{"formula": "BeGa2Ti3", "sg": "P-3m1", "xc": "DFT-r2SCAN", "DOS near EF (about ±0.4 eV) [states/eV per atom]": 0.810}